[DD-r²SCAN] diamond cubic Si (space group Fd-3m), C on Si's site next to a vacancy of Si, in the lowest form on its migration path (remark: a rival form or path lies close; the same calculation in r2SCAN missed its lab check): relaxation volume (charge 0) = -28.5 Å³